Calculated properties

Q: What does TM give for neutral interstitial C (Cᵢ) in Hf₂AsP in No. 160 (52-atom supercell)?
A: The density of states within about 0.4 eV of the Fermi energy is 0.216 states/eV per atom.

Q: What does r2SCAN+SOC give for Pb incorporated on the Zr sublattice (Pb_Zr) in AlB2-type ZrB₂ in No. 191 (1/8 substitution)?
A: The density of states within about 0.4 eV of the Fermi energy is 0.141 states/eV per atom.

Task: estimate the hybrid DFT (HSE06) result for a neutral H interstitial in Hf10PtSb5 in C2 (32-atom cell).
Answer: density of states within about 0.4 eV of the Fermi energy 0.434 states/eV per atom

Q: What does DFT (r2SCAN) give for the neutral Sn self-interstitial (Snᵢ) in Ba₂Mg₄Sn₃Ge in No. 115 (30-atom supercell)?
A: The density of states within about 0.4 eV of the Fermi energy is 0.224 states/eV per atom.